{"compound": "vacancy-compensated La-doped Hf0.75Zr0.25O2 (monoclinic, P21/c) with 12.5% La on cation sites and 3.12% vacancies on O sites", "system": "0 GPa, Hf21Zr7La4O62 quasirandom supercell, single configuration", "method": "r²SCAN", "remark": "not checked against measurements", "shortest edge of the pseudocubic cell [Å]": 5.205, "middle edge of the pseudocubic cell [Å]": 5.246, "longest edge of the pseudocubic cell [Å]": 5.361}
{"compound": "H-terminated Si(100)-(2×1), one H per dimer atom, after substituting I for 5.1 H per nm²", "system": "removal of one surface atom as SiI4(g), 1.18 nm² supercell", "method": "r²SCAN+rVV10", "remark": "not checked against measurements; an upper bound", "removal energy (at the easiest site found, with any ligands taken from the surface) [eV]": 6.99}
{"compound": "water-induced Si-C bond scission in the Si(OH)3-CH2SiH3 cluster model of SiC or SiCO in aqueous solution", "system": "no further explicit waters, etchant at 1 mol/L, direct path with no adduct", "method": "DLPNO-CCSD(T)/CBS//B3LYP-D4 plus ωB97M-V/SMD solvation", "remark": "this method missed its lab check", "Gibbs energy barrier at 25 °C (largest rise from the reactants or any minimum reached first) [kJ/mol]": 214.3, "log10 of the Eyring rate per bond in s⁻¹ (25 °C, in pure water)": -24.8}
{"compound": "amorphous-phase InGaZnO4", "system": "O atom (neighbours Ga at 1.93 Å (which has 4 O), Zn at 1.94 Å (4 O), Ga at 2.16 Å (4 O), In at 2.17 Å (5 O); 2.1 Å from the defect) at an O vacancy (charge +1; the missing O was bonded to 1 Ga and 2 Zn; nearest metals Zn at 1.8 Å, Ga at 1.8 Å, Zn at 2.3 Å, Zn at 2.6 Å and Zn at 3.2 Å)", "method": "r²SCAN", "remark": "a learned potential made the glass; it may ionize in a larger cell; this form is never the stable one in HSE06", "net s spin on the atom (in its PAW sphere) [electrons]": 0.007, "net p spin on the atom (in its PAW sphere) [electrons]": 0.045}